{"formula": "SrRu2Ge2B", "sg": "P4/mmm, no. 123", "xc": "DFT-r2SCAN", "mean Bader charge on strontium atoms [e]": 1.37, "mean Bader charge on ruthenium atoms [e]": -0.32, "mean Bader charge on germanium atoms [e]": -0.23, "mean Bader charge on boron atoms [e]": -0.26}
{"formula": "C18H24Cl2N4O2", "sg": "P-1", "xc": "r2SCAN+rVV10", "mean Bader charge on carbon atoms [e]": 0.21, "mean Bader charge on hydrogen atoms [e]": 0.23, "mean Bader charge on oxygen atoms [e]": -1.24, "mean Bader charge on nitrogen atoms [e]": -1.36, "mean Bader charge on chlorine atoms [e]": -0.77}
{"formula": "Rb4LaY3Te8", "sg": "R-3m, no. 166", "xc": "r2SCAN+rVV10", "mean Bader charge on rubidium atoms [e]": 0.78, "mean Bader charge on lanthanum atoms [e]": 1.75, "mean Bader charge on yttrium atoms [e]": 1.89, "mean Bader charge on tellurium atoms [e]": -1.32}
{"formula": "Rb3Hg2Cl7", "sg": "I4/mmm, no. 139", "xc": "r2SCAN+rVV10", "mean Bader charge on rubidium atoms [e]": 0.89, "mean Bader charge on mercury atoms [e]": 0.95, "mean Bader charge on chlorine atoms [e]": -0.65}
{"formula": "C14H16O5", "sg": "P-1, no. 2", "xc": "r2SCAN+rVV10", "mean Bader charge on carbon atoms [e]": 0.28, "mean Bader charge on hydrogen atoms [e]": 0.12, "mean Bader charge on oxygen atoms [e]": -1.19}
{"formula": "RhSe", "sg": "R3m", "xc": "DFT-r2SCAN", "mean Bader charge on rhodium atoms [e]": 0.21, "mean Bader charge on selenium atoms [e]": -0.21}
{"formula": "C12H18Br2", "sg": "P21/c, no. 14", "xc": "r2SCAN+rVV10", "mean Bader charge on carbon atoms [e]": -0.01, "mean Bader charge on hydrogen atoms [e]": 0.02, "mean Bader charge on bromine atoms [e]": -0.15}
{"formula": "C14H17ClN2OS2", "sg": "P-1, no. 2", "xc": "r2SCAN+rVV10", "mean Bader charge on carbon atoms [e]": 0.20, "mean Bader charge on hydrogen atoms [e]": 0.07, "mean Bader charge on oxygen atoms [e]": -1.24, "mean Bader charge on nitrogen atoms [e]": -1.30, "mean Bader charge on sulfur atoms [e]": 0.05, "mean Bader charge on chlorine atoms [e]": -0.27}
{"formula": "AcC2", "sg": "I4/mmm, no. 139", "xc": "DFT-r2SCAN", "mean Bader charge on actinium atoms [e]": 1.97, "mean Bader charge on carbon atoms [e]": -0.98}
{"formula": "Cu2FeGeS4", "sg": "I-4, no. 82", "xc": "DFT-r2SCAN", "mean Bader charge on copper atoms [e]": 0.56, "mean Bader charge on iron atoms [e]": 1.05, "mean Bader charge on germanium atoms [e]": 1.32, "mean Bader charge on sulfur atoms [e]": -0.87}
{"formula": "TlMnZrF7", "sg": "Cmcm", "xc": "r2SCAN+U", "mean Bader charge on thallium atoms [e]": 0.92, "mean Bader charge on manganese atoms [e]": 1.69, "mean Bader charge on zirconium atoms [e]": 2.88, "mean Bader charge on fluorine atoms [e]": -0.78}
{"formula": "La4MgGa2", "sg": "R-3m", "xc": "DFT-r2SCAN", "mean Bader charge on lanthanum atoms [e]": 0.91, "mean Bader charge on magnesium atoms [e]": 0.38, "mean Bader charge on gallium atoms [e]": -2.01}
{"formula": "La5Si2As2", "sg": "Cmce, no. 64", "xc": "r2SCAN+rVV10", "mean Bader charge on lanthanum atoms [e]": 1.34, "mean Bader charge on silicon atoms [e]": -1.61, "mean Bader charge on arsenic atoms [e]": -1.74}
{"formula": "La2PdPt4As3", "sg": "P-4m2, no. 115", "xc": "DFT-r2SCAN", "mean Bader charge on lanthanum atoms [e]": 1.70, "mean Bader charge on palladium atoms [e]": -0.27, "mean Bader charge on platinum atoms [e]": -0.73, "mean Bader charge on arsenic atoms [e]": -0.06}
{"formula": "Y2ZnIn2", "sg": "Amm2", "xc": "DFT-r2SCAN", "mean Bader charge on yttrium atoms [e]": 1.45, "mean Bader charge on zinc atoms [e]": -0.76, "mean Bader charge on indium atoms [e]": -1.07}
{"formula": "Mg2Te3O8", "sg": "C2/c, no. 15", "xc": "DFT-r2SCAN", "mean Bader charge on magnesium atoms [e]": 1.77, "mean Bader charge on tellurium atoms [e]": 2.37, "mean Bader charge on oxygen atoms [e]": -1.33}
{"formula": "KCuUSe4", "sg": "P21/m, no. 11", "xc": "r2SCAN+rVV10", "mean Bader charge on potassium atoms [e]": 0.81, "mean Bader charge on copper atoms [e]": 0.36, "mean Bader charge on uranium atoms [e]": 1.96, "mean Bader charge on selenium atoms [e]": -0.78}
{"formula": "RbFe2Se3", "sg": "Cmcm, no. 63", "xc": "r2SCAN+rVV10", "mean Bader charge on rubidium atoms [e]": 0.83, "mean Bader charge on iron atoms [e]": 0.85, "mean Bader charge on selenium atoms [e]": -0.85}
{"formula": "ScTi3Rh4", "sg": "P4/mmm", "xc": "DFT-r2SCAN", "mean Bader charge on scandium atoms [e]": 1.56, "mean Bader charge on titanium atoms [e]": 1.45, "mean Bader charge on rhodium atoms [e]": -1.48}
{"formula": "C15H13N3O3", "sg": "P-1, no. 2", "xc": "r2SCAN+rVV10", "mean Bader charge on carbon atoms [e]": 0.15, "mean Bader charge on hydrogen atoms [e]": 0.08, "mean Bader charge on oxygen atoms [e]": -0.73, "mean Bader charge on nitrogen atoms [e]": -0.39}
{"formula": "Ca3Ni4Ge4", "sg": "I-43m, no. 217", "xc": "DFT-r2SCAN", "mean Bader charge on calcium atoms [e]": 1.37, "mean Bader charge on nickel atoms [e]": -0.41, "mean Bader charge on germanium atoms [e]": -0.62}
{"formula": "AgIrTeO6", "sg": "P-31c", "xc": "DFT-r2SCAN", "mean Bader charge on silver atoms [e]": 0.93, "mean Bader charge on iridium atoms [e]": 2.00, "mean Bader charge on tellurium atoms [e]": 3.24, "mean Bader charge on oxygen atoms [e]": -1.03}
{"formula": "TiRhGe", "sg": "Pnma, no. 62", "xc": "DFT-r2SCAN", "mean Bader charge on titanium atoms [e]": 1.45, "mean Bader charge on rhodium atoms [e]": -0.96, "mean Bader charge on germanium atoms [e]": -0.49}
{"formula": "AgAu10Ga2", "sg": "Fmmm", "xc": "DFT-r2SCAN", "mean Bader charge on silver atoms [e]": 0.35, "mean Bader charge on gold atoms [e]": -0.20, "mean Bader charge on gallium atoms [e]": 0.81}